DFT results

Formula & Symmetry & Method & Band gap at 300 K, with r2SCAN's phonons [eV] \\
\hline
hexagonal ordered K$_{0.5}$Na$_{0.5}$S & P6$_{3}$/mmc & HSE06's gap, shifted by Allen-Heine-Cardona theory (r²SCAN) and a learned potential's expansion (of a structure that only it relaxed) & 1.96 \\